At the ωB97X-D3(BJ) level, gaseous Nb(NtBu)Cl (name: (tert-butylimido)chloroniobium) shows a Nb–N distance of 1.732 Å, a Nb–Cl distance of 2.329 Å and a Cl-Nb-N bond angle of 118 °. At the ωB97X-D3(BJ) level, gaseous Nb(NH2)2 (name: diamidoniobium) shows a distance between the central Nb atom and a coordinating N atom of 1.988 Å and an angle subtended at Nb by two N atoms of 137 °. At the ωB97X-D3(BJ) level, gaseous Nb(NtBu)F2 (name: (tert-butylimido)difluoroniobium) shows a Nb–N distance of 1.734 Å, a distance between the central Nb atom and a coordinating F atom of 1.898 Å, an angle subtended at Nb by two F atoms of 131 ° and a F-Nb-N bond angle of 114 °. According to ωB97X-D3(BJ), gaseous Nb(NtBu)H3⁺ (doublet, rearranged, cation of: (tert-butylimido)trihydridoniobium) has a Nb–N distance of 1.874 Å and a minimum Nb-H distance of 1.743 Å.